Br2NbSe2 (P-1, triclinic) / vdW-DF-cx / calculated density 5.32 g/cm³ / formation energy ΔEcp relative to the most competing phases -14 meV atom⁻¹
silver indium rhodium fluoride Ag2InRhF8 (P2, monoclinic) / r2SCAN+rVV10 / calculated density 5.57 g/cm³ / formation energy ΔEcp relative to the most competing phases 63 meV atom⁻¹ / cohesive energy 3.73 eV/atom
sodium silver oxide Na3AgO2 (Ibam, orthorhombic) / r2SCAN meta-GGA / calculated density 4.00 g/cm³ / formation energy ΔEcp relative to the most competing phases -32 meV atom⁻¹ / cohesive energy 3.13 eV/atom
Li3(N3)Cl2 (C2/m) / r2SCAN meta-GGA / calculated density 1.97 g/cm³ / formation energy ΔEcp relative to the most competing phases 36 meV atom⁻¹
palladium copper hydride Pd2CuH3 (Immm, orthorhombic) / r2SCAN meta-GGA / calculated density 9.19 g/cm³ / cohesive energy 3.20 eV/atom / total DOS at the Fermi energy 0.148 per eV per atom
LiCoBeAl intermetallic (P4mm, tetragonal) / r2SCAN meta-GGA / calculated density 3.59 g/cm³ / formation energy ΔEcp relative to the most competing phases 140 meV atom⁻¹ / cohesive energy 3.61 eV/atom / total DOS at the Fermi energy 0.24 per eV per atom
α-sodium disulfide / r2SCAN meta-GGA / calculated density 2.05 g/cm³ / formation energy ΔEcp relative to the most competing phases -13 meV atom⁻¹ / cohesive energy 3.02 eV/atom [lab value: density = 2.01 g/cm³ (α, Na2O2 type)]
cesium tantalum niobium telluride CsTaNbTe4 (Pmm2, orthorhombic) / vdW-DF3-opt2 / calculated density 6.58 g/cm³ / formation energy ΔEcp relative to the most competing phases 30 meV atom⁻¹ / total DOS at the Fermi energy 0.53 per eV per atom
rubidium tetraiodozincate (P21/m, monoclinic) / r2SCAN+rVV10 / calculated density 4.19 g/cm³ / formation energy ΔEcp relative to the most competing phases -32 meV atom⁻¹ / cohesive energy 2.61 eV/atom
1T-niobium diselenide / r2SCAN+rVV10 / calculated density 6.30 g/cm³ / formation energy ΔEcp relative to the most competing phases 46 meV atom⁻¹ / cohesive energy 5.02 eV/atom / total DOS at the Fermi energy 0.60 per eV per atom [lab value: NbSe2 (hexagonal, high-temperature form): density = 6.46 g/cm³]
thorium tin oxide Th2SnO2 (I4/mmm, tetragonal) / r2SCAN meta-GGA / calculated density 9.82 g/cm³ / formation energy ΔEcp relative to the most competing phases 14 meV atom⁻¹ / cohesive energy 6.93 eV/atom / total DOS at the Fermi energy 0.13 per eV per atom
zirconium lead sulfide Zr5Pb3S (P63/mcm, hexagonal) / r2SCAN meta-GGA / calculated density 9.39 g/cm³ / formation energy ΔEcp relative to the most competing phases -59 meV atom⁻¹ / cohesive energy 5.20 eV/atom / total DOS at the Fermi energy 0.43 per eV per atom